TaNb2Mo3 (P4/mmm) | DFT (r2SCAN) | superconducting transition temperature for μ* = 0.10 0.00 K | superconducting transition temperature for μ* = 0.16 0.00 K
Sc2Zn5Al (Amm2) | DFT (r2SCAN) | superconducting transition temperature for μ* = 0.10 0.63 K | superconducting transition temperature for μ* = 0.16 0.00 K
BaRhIn2 (Cmcm) | DFT (r2SCAN) | superconducting transition temperature for μ* = 0.10 0.29 K | superconducting transition temperature for μ* = 0.16 0.00 K
Ti3NiAl2N (Fd-3m) | DFT (r2SCAN) | superconducting transition temperature for μ* = 0.10 0.00 K | superconducting transition temperature for μ* = 0.16 0.00 K
rock salt InAs (Fm-3m) | DFT (r2SCAN) | superconducting transition temperature for μ* = 0.10 9.5 K | superconducting transition temperature for μ* = 0.16 6.7 K
NiAs-type IrSn (P63/mmc) | DFT (r2SCAN) | superconducting transition temperature for μ* = 0.10 0.19 K | superconducting transition temperature for μ* = 0.16 0.00 K
Heusler LuCu2In (Fm-3m) | DFT (r2SCAN) | superconducting transition temperature for μ* = 0.10 0.11 K | superconducting transition temperature for μ* = 0.16 0.00 K
LaPtIn (P-62m) | PBEsol with spin–orbit coupling | superconducting transition temperature for μ* = 0.10 0.69 K | superconducting transition temperature for μ* = 0.16 0.13 K
PdPt2Zn3 (P4/mmm) | DFT (r2SCAN) | superconducting transition temperature for μ* = 0.10 0.00 K | superconducting transition temperature for μ* = 0.16 0.00 K
BaPt2 (Fd-3m) | DFT (r2SCAN) | superconducting transition temperature for μ* = 0.10 0.13 K | superconducting transition temperature for μ* = 0.16 0.00 K
ScTeS (Cmcm) | PBEsol with spin–orbit coupling | superconducting transition temperature for μ* = 0.10 0.00 K | superconducting transition temperature for μ* = 0.16 0.00 K
B11 TiAu | DFT (r2SCAN) | superconducting transition temperature for μ* = 0.10 0.00 K | superconducting transition temperature for μ* = 0.16 0.00 K
In (I4/mmm) | DFT (r2SCAN) | superconducting transition temperature for μ* = 0.10 5.0 K | superconducting transition temperature for μ* = 0.16 3.5 K
tetragonal Pt2Si | DFT (r2SCAN) | superconducting transition temperature for μ* = 0.10 0.00 K | superconducting transition temperature for μ* = 0.16 0.00 K
BaPd2Si2 (Cmcm) | DFT (r2SCAN) | superconducting transition temperature for μ* = 0.10 0.00 K | superconducting transition temperature for μ* = 0.16 0.00 K
NaPt3B (P6/mmm) | PBEsol with spin–orbit coupling | superconducting transition temperature for μ* = 0.10 0.00 K | superconducting transition temperature for μ* = 0.16 0.00 K
YZnSn (P63/mmc) | DFT (r2SCAN) | superconducting transition temperature for μ* = 0.10 0.00 K | superconducting transition temperature for μ* = 0.16 0.00 K
ordered SrMg0.5Zn3.5 (P-4m2) | DFT (r2SCAN) | superconducting transition temperature for μ* = 0.10 2.1 K | superconducting transition temperature for μ* = 0.16 0.86 K
CrB-type CaSi | DFT (r2SCAN) | superconducting transition temperature for μ* = 0.10 0.00 K | superconducting transition temperature for μ* = 0.16 0.00 K
Pt5AgP (P4/mmm) | PBEsol with spin–orbit coupling | superconducting transition temperature for μ* = 0.10 1.2 K | superconducting transition temperature for μ* = 0.16 0.33 K
Ba4RhAuZn2 (P-6m2) | DFT (r2SCAN) | superconducting transition temperature for μ* = 0.10 0.00 K | superconducting transition temperature for μ* = 0.16 0.00 K
Sc3RhAl3Si2 (P-62m) | DFT (r2SCAN) | superconducting transition temperature for μ* = 0.10 0.00 K | superconducting transition temperature for μ* = 0.16 0.00 K
NbPt2 (Immm) | PBEsol with spin–orbit coupling | superconducting transition temperature for μ* = 0.10 0.68 K | superconducting transition temperature for μ* = 0.16 0.00 K
L12 HfAl3 | DFT (r2SCAN) | superconducting transition temperature for μ* = 0.10 0.69 K | superconducting transition temperature for μ* = 0.16 0.00 K
Ta3W (P4/mmm) | PBEsol with spin–orbit coupling | superconducting transition temperature for μ* = 0.10 4.3 K | superconducting transition temperature for μ* = 0.16 2.0 K
WRu3 (P63/mmc) | DFT (r2SCAN) | superconducting transition temperature for μ* = 0.10 11 K | superconducting transition temperature for μ* = 0.16 7.2 K
Rh2GeAs (Pmc21) | DFT (r2SCAN) | superconducting transition temperature for μ* = 0.10 0.00 K | superconducting transition temperature for μ* = 0.16 0.00 K
NiCu3 (C2/m) | DFT (r2SCAN) | superconducting transition temperature for μ* = 0.10 0.00 K | superconducting transition temperature for μ* = 0.16 0.00 K
Ti2MnRh2CuGa2 (P-4m2) | DFT (r2SCAN) | superconducting transition temperature for μ* = 0.10 0.00 K | superconducting transition temperature for μ* = 0.16 0.00 K
Sr3Ag2In4 (C2/m) | DFT (r2SCAN) | superconducting transition temperature for μ* = 0.10 0.13 K | superconducting transition temperature for μ* = 0.16 0.00 K
Rh6Sn5B2 (P-62m) | DFT (r2SCAN) | superconducting transition temperature for μ* = 0.10 0.00 K | superconducting transition temperature for μ* = 0.16 0.00 K
Ca6RhAg2 (P-62m) | DFT (r2SCAN) | superconducting transition temperature for μ* = 0.10 0.00 K | superconducting transition temperature for μ* = 0.16 0.00 K